First-principles data

* hydroxylated hexagonal La2O3(0001) (10.0 OH/nm²), reaction Ru(dmbd)(CO)3 → Ru(dmbd)(CO)2* + CO (Ru(dmbd)(CO)3 = tricarbonyl(2,3-dimethylbutadiene)ruthenium), 1.20 nm² supercell, gas pressure 10 Pa: transition-state theory on ωB97M-V//r²SCAN+rVV10 (remark: r2SCAN+rVV10 missed its lab check on sticking probabilities; a lower path may exist; the slab has a lower form; the surface has many forms, and lower ones may exist) Arrhenius activation energy of the reaction from the adsorbed state (250 °C) 1.56 eV, log10 of the rate constant of the reaction from the adsorbed state in s⁻¹ (250 °C) -2.5, log10 of the reverse rate constant in s⁻¹ (250 °C) 1.5, log10 of the reaction probability per collision (250 °C) -13.2
* bare Ir(111) slab, reaction MoF6 → MoF5* + F*, 1.02 nm² of surface per supercell: optB88-vdW//r²SCAN+rVV10 (remark: r2SCAN+rVV10 missed its lab check on barriers; a higher saddle may lie on the way; the adsorbed molecule has a nearly broken bond; the saddle may be that of another motion) activation barrier (from the adsorbed state) 0.22 eV
* H-terminated Ge(100)-(2×1), one H per surface dimer atom, (tert-butyl)phosphine adsorbed, 1.28 nm² of surface per supercell: ωB97M-V//r²SCAN+rVV10 (remark: not checked against measurements) molecular adsorption energy (negative if bound) -0.45 eV
* amorphous MoO3 with 4.1 OH per nm² (a model of molybdenum's native oxide), carrying the product of O-H* + MoO2Br2 → O-MoO2Br* + HBr, reaction MoO2Br* + H2 → (MoO2Br·H2)* (with its H-H bond parted), 1.46 nm² cell: optB88-vdW//r²SCAN+rVV10 (remark: not checked against measurements; one patch of a glass that a learned potential made; the path was followed in a higher electronic state; the precursor's own reaction is doubtful) reaction energy (from the separated reactants to the adsorbed products) -0.54 eV
* bare W(110) slab, reaction C3H7O* + H2 → iPrOH + H* at a full inhibitor layer of isopropanol (bound by iPrOH → C3H7O* + ½ H2; 4.0 per nm²), 1.48 nm² of surface per supercell: rev-vdW-DF2//r²SCAN+rVV10 (remark: r2SCAN+rVV10 missed its lab check on layers' densities and losses; a barrierless path may exist; a higher saddle may lie on the way) transition-state energy (relative to the separated reactants) 0.40 eV, largest barrier from a minimum on the path itself 1.63 eV
* OH-terminated disordered RuO2 layer on Ru(0001) at 3.8 OH/nm², modelling native ruthenium oxide, reaction O-H* + Hf(NMe2)4 → O-Hf(NMe2)3* + HNMe2 (Hf(NMe2)4 = tetrakis(dimethylamido)hafnium) at a full inhibitor layer of acetylacetone (enol) (bound by Hacac + OH* → C5H7O2* + H2O; 2.5 per nm²), less one molecule per cell,, 1.57 nm² of surface per supercell: optB88-vdW//r²SCAN+rVV10 (remark: not checked against measurements; its electronic state is in doubt; one patch of a glass that a learned potential made; other bonds change too) reaction energy (from the separated reactants to the adsorbed products) -2.82 eV, reaction energy (from the separated reactants to the separated products) -3.22 eV
* amorphous HfO2 with 6.7 OH/nm², reaction GaCl3 → GaCl2* + Cl* at a full inhibitor layer of aniline (bound by aniline + OH* → C6H6N* + H2O; 4.2 per nm²), 1.19 nm² of surface per supercell: optB88-vdW//r²SCAN+rVV10 (remark: not checked against measurements; from a constrained structure, not a true saddle; one patch of a glass that a learned potential made; the constraint may raise the top) transition-state energy (relative to the separated reactants) 0.06 eV, activation barrier (from the adsorbed state) 1.14 eV, shift of the transition-state energy by the inhibitor (inhibited less uninhibited surface, each at its best site) 1.58 eV
* bare Ru(0001), reaction C4H10N* + H2 → BuNH2 + H* at a full inhibitor layer of butylamine (bound by BuNH2 → C4H10N* + ½ H2; 2.5 per nm²), 1.57 nm² cell, gas at 10 Pa: transition-state theory on optB88-vdW//r²SCAN+rVV10 (remark: r2SCAN+rVV10 missed its lab check on layers' densities and losses; a lower path may exist; the loss may only thin the layer) log10 of the net rate per site in s⁻¹, ignoring competing reactions (150 °C) -0.5, log10 of the net rate per site in s⁻¹, ignoring competing reactions (250 °C) 0.3, log10 of the net rate per site in s⁻¹, ignoring competing reactions (350 °C) 0.9, log10 of the net rate per site in s⁻¹, ignoring competing reactions (450 °C) 1.3
* bare Cu(111) slab, (cyclopentadienyl)tris(dimethylamido)hafnium adsorbed on a full inhibitor layer of butyltrihydroxysilane (bound by Si(nBu)(OH)3 → SiC4H11O3* + ½ H2; 5.4 per nm²), less one molecule per cell,, 1.48 nm² of surface per supercell: optB88-vdW//r²SCAN+rVV10 (remark: not checked against measurements; the reference layer relaxed to a lower form) molecular adsorption energy (negative if bound) -0.78 eV
* TiN(111) with the next layer's N sites all occupied by O, H on one in three O, and the product of WCl5 reacting at O-H* to give O-WCl4* and HCl, reaction WCl4* + H2 → WHCl3* + HCl, 0.93 nm² supercell, gas pressure 10 Pa: transition-state theory on optB88-vdW//r²SCAN+rVV10 (remark: not checked against measurements; the precursor's own reaction is doubtful) Arrhenius activation energy of desorption of the gaseous product (250 °C) 0.26 eV, log10 of the rate constant of desorption of the gaseous product in s⁻¹ (250 °C) 12.7
* bare Mo(110) slab, reaction Ta(NtBu)(NMe2)3 → C10H26N4Ta* + H* (by C-H scission; Ta(NtBu)(NMe2)3 = (tert-butylimido)tris(dimethylamido)tantalum) at a full inhibitor layer of butanethiol (bound by BuSH → C4H9S* + ½ H2; 5.9 per nm²), less one molecule per cell,, 1.54 nm² supercell, gas pressure 10 Pa: transition-state theory on r²SCAN+rVV10 (remark: not checked against measurements; from a constrained structure, not a true saddle; its electronic state is in doubt; the final products' energy is unknown; with estimated vibrations) log10 of the net rate per site in s⁻¹, ignoring competing reactions (150 °C) -36.4, log10 of the net rate per site in s⁻¹, ignoring competing reactions (250 °C) -30.7, log10 of the net rate per site in s⁻¹, ignoring competing reactions (350 °C) -26.7
* H-terminated Si(100)-(2×1), one H per surface dimer atom, H2O adsorbed on a full inhibitor layer of butylphosphonic acid (bound by BuPO3H2 + H* → PC4H10O3* + H2; 5.1 per nm²), 1.18 nm² of surface per supercell: r²SCAN+rVV10 (remark: this method missed its lab check on layers' densities and losses) molecular adsorption energy (negative if bound) -0.43 eV
* amorphous SiO2 with 4.1 OH/nm², tris(tert-butoxy)(hydroxy)silane adsorbed on a full inhibitor layer of (dimethylamino)trimethylsilane (bound by SiMe3(NMe2) + H* → SiC3H9* + C2H7N; 2.8 per nm²), less one molecule per cell,, 1.45 nm² of surface per supercell: ωB97M-V//r²SCAN+rVV10 (remark: not checked against measurements; one patch of a glass that a learned potential made; the slab has a lower form) molecular adsorption energy (negative if bound) -1.03 eV
* amorphous Al2O3 with 7.2 OH per nm², reaction O-H* + InMe3 → O-InMe2* + CH4 (InMe3 = trimethylindium) at a full inhibitor layer of (dimethylamino)trimethylsilane (bound by SiMe3(NMe2) + H* → SiC3H9* + C2H7N; 2.7 per nm²), less one molecule per cell,, 1.11 nm² cell, gas at 10 Pa: transition-state theory on r²SCAN+rVV10 (remark: not checked against measurements; one patch of a glass that a learned potential made; the slab has a lower form; with estimated vibrations) Arrhenius activation energy of the reaction from the adsorbed state (250 °C) 0.80 eV, log10 of the prefactor of the reaction from the adsorbed state in s⁻¹ (250 °C) 13.2, log10 of the rate constant of the reaction from the adsorbed state in s⁻¹ (250 °C) 5.4, log10 of the reverse rate constant in s⁻¹ (250 °C) -6.9, Arrhenius activation energy of desorption of the gaseous product (250 °C) 0.27 eV, log10 of the prefactor of desorption of the gaseous product in s⁻¹ (250 °C) 14.7
* a-TiO2 (4.1 OH/nm²) bearing O-MoO2Br* from O-H* + MoO2Br2 → O-MoO2Br* + HBr, reaction MoO2Br* + H2 → MoHO2* + HBr, 1.46 nm² supercell, gas pressure 10 Pa: transition-state theory on ωB97M-V//r²SCAN+rVV10 (remark: not checked against measurements; one patch of a glass that a learned potential made; the precursor's own reaction is doubtful) log10 of the net rate per site in s⁻¹, ignoring competing reactions (150 °C) -13.3, log10 of the net rate per site in s⁻¹, ignoring competing reactions (250 °C) -10.3, log10 of the net rate per site in s⁻¹, ignoring competing reactions (350 °C) -8.3, log10 of the net rate per site in s⁻¹, ignoring competing reactions (450 °C) -6.8
* wurtzite CoO(0001) with 5.7 bridging OH per nm² (a model of cobalt's native oxide), carrying the product of Mo(CO)6 → Mo(CO)5* + CO, reaction Mo(CO)5* + H2 → Mo(CO)4(H2)* + CO, 1.40 nm² supercell, gas pressure 10 Pa: transition-state theory on optB88-vdW//r²SCAN+rVV10 (remark: not checked against measurements; this method nearly closes the oxide's gap) Arrhenius activation energy of desorption of the gaseous product (250 °C) 0.85 eV, log10 of the rate constant of desorption of the gaseous product in s⁻¹ (250 °C) 8.0
* amorphous WO3 with 4.1 OH per nm² (a model of tungsten's native oxide), carrying the product of O-H* + Mo(cht)(CO)3 → O-Mo(CO)3(cht·H)*, H2 adsorbed, 1.46 nm² of surface per supercell: HSE06-D3(BJ)//r²SCAN+rVV10 (remark: not checked against measurements; one patch of a glass that a learned potential made; the precursor's own reaction is doubtful) molecular adsorption energy (negative if bound) -0.12 eV
* GaN(0001) with 3/4 ML OH and 1/4 ML H2O on the top-layer Ga atoms, tetrakis(dimethylamido)hafnium adsorbed, 1.05 nm² of surface per supercell: optB88-vdW//r²SCAN+rVV10 (remark: not checked against measurements; a lower, reacted state exists; the polar slab has an unscreened field; the slab has a lower form) molecular adsorption energy (negative if bound) -1.16 eV
* amorphous Si3N4 with surface densities of 4.3 NH2 and 4.3 NH per nm², reaction N-H* + MoCl5 → N-MoCl4* + HCl at a full inhibitor layer of phenol (bound by phenol → C6H5O* + H*; 1.7 per nm²), less one molecule per cell,, 1.16 nm² supercell, gas pressure 10 Pa: transition-state theory on r²SCAN+rVV10 (remark: not checked against measurements; its edge-sharing tetrahedra may be unusually reactive; its electronic state is in doubt; one patch of a glass that a learned potential made; the slab has a lower form; with estimated vibrations) log10 of the net rate per site in s⁻¹, ignoring competing reactions (250 °C) 4.1, log10 of the net rate per site in s⁻¹, ignoring competing reactions (400 °C) 3.8, log10 of the net rate per site in s⁻¹, ignoring competing reactions (550 °C) 2.9
* bare Co(0001) slab, reaction Ru(chd)(CO)3 → Ru(CO)3* + chd* (Ru(chd)(CO)3 = tricarbonyl(1,3-cyclohexadiene)ruthenium), 0.84 nm² of surface per supercell: optB88-vdW//r²SCAN+rVV10 (remark: not checked against measurements) reaction energy (from the separated reactants to the adsorbed products, with the surface annealed) -2.55 eV
* bare Rh(111), tricarbonyl(trimethylenemethane)ruthenium adsorbed, 0.99 nm² cell: optB88-vdW//r²SCAN+rVV10 (remark: not checked against measurements; its electronic state is in doubt; r2SCAN+rVV10's magnetism here may be an artefact) molecular adsorption energy (negative if bound) -2.80 eV
* hydroxylated monoclinic ZrO2 (-111) surface with a bridging OH density of 4.5 nm⁻², reaction [C4H10O3P]H* + Hf(NMe2)4 → [C4H10O3P]Hf(NMe2)3* + HNMe2 (Hf(NMe2)4 = tetrakis(dimethylamido)hafnium) at a full inhibitor layer of butylphosphonic acid (bound by BuPO3H2 + OH* → PC4H10O3* + H2O; 4.5 per nm²), less one molecule per cell,, 1.33 nm² supercell, gas pressure 10 Pa: transition-state theory on r²SCAN+rVV10 (remark: not checked against measurements; a chelated product may be lower; the reference layer relaxed to a lower form; the top may be a constrained point on the way into the layer; with estimated vibrations) log10 of the net rate per site in s⁻¹, ignoring competing reactions (150 °C) 3.8, log10 of the net rate per site in s⁻¹, ignoring competing reactions (250 °C) 2.5, log10 of the net rate per site in s⁻¹, ignoring competing reactions (350 °C) 1.5
* AlN(0001), with NH2 on three in four of the top Al atoms and NH3 on the rest, carrying the product of RuCpEt(CO)2 → Ru(C5H5)Et(CO)* + CO, H2 adsorbed, 1.00 nm² cell: transition-state theory on HSE06-D3(BJ)//r²SCAN+rVV10 (remark: not checked against measurements; the polar slab has an unscreened field; the precursor's own reaction is doubtful) Arrhenius activation energy of molecular desorption (250 °C) 0.01 eV, log10 of the rate constant of molecular desorption in s⁻¹ (150 °C) 12.2, log10 of the rate constant of molecular desorption in s⁻¹ (250 °C) 12.2, log10 of the rate constant of molecular desorption in s⁻¹ (350 °C) 12.2, log10 of the rate constant of molecular desorption in s⁻¹ (450 °C) 12.2
* clean c-TaN(100), distorted, reaction Ru(acac)3 → C15H20O6Ru* + H* (by C-H scission, on the surface's metal atoms; Ru(acac)3 = tris(acetylacetonato)ruthenium), 1.54 nm² supercell, gas pressure 10 Pa: transition-state theory on rev-vdW-DF2//r²SCAN+rVV10 (remark: this method missed its lab check on sticking probabilities; a structure isn't fully relaxed; assumes that the H is carried off; crowded by its periodic images; its electronic state is in doubt; the adsorbed molecule has a nearly broken bond; the ideal slab's distortion is peculiar to this cell; with estimated vibrations) log10 of the net rate per site in s⁻¹, ignoring competing reactions (150 °C) 4.0, log10 of the net rate per site in s⁻¹, ignoring competing reactions (250 °C) 4.1, log10 of the net rate per site in s⁻¹, ignoring competing reactions (350 °C) 4.0, log10 of the net rate per site in s⁻¹, ignoring competing reactions (450 °C) 4.0